Calculated properties

With an optimally tuned hybrid (PBE-based), we obtain for RbK2Na6Sb3 [P-3m1] a tuned percentage of short-range HF exchange of 40.7 % and a spread Ω of the Wannier function used in the optimal tuning of 3.96 Å².
Calculations on AlF3 [R3m] with HSE yield a calculated energy gap of 8.5 eV. As measured, AlF3 (R-3c) has a band gap of 11.0 eV (approximate value).